First-principles data

formula & system & theory & remark & result \\
\hline
atomic O adsorbed on Cu(100), with half a layer of Cl in fourfold hollows (c(2×2)) & coverage 0.99 per nm² & vdW-DF2 & not checked against measurements & adsorption energy (negative if bound) -3.84 eV; adsorption energy (against half a free O2 molecule) -1.14 eV \\
a-SiO$_{2}$ with a surface OH coverage of 4.1 per nm² & HCOOH adsorbed, 1.45 nm² cell, gas at 10 Pa & transition-state theory on rev-vdW-DF2//r2SCAN+rVV10 & not checked against measurements; one patch of a glass that a learned potential made; the slab has a lower form & log10 of the equilibrium fractional coverage by the intact molecule, ignoring reactions (250 °C) -5.7 \\